hexagonal La2O3, Zr–H defect pair (Zr_La–H_i), charge +1, spin 1/2, about C1 symmetry, nucleus: Zr with 5 O at 2.05 to 2.22 Å and 1 H at 2.42 Å, part of the defect, 2.42 Å from the atom with the most spin
functional: HSE06
remark: not checked against measurements; this charge is never the stable one
quadrupolar coupling constant of ⁹¹Zr: -47.9 MHz
nuclear quadrupole coupling asymmetry η: 0.20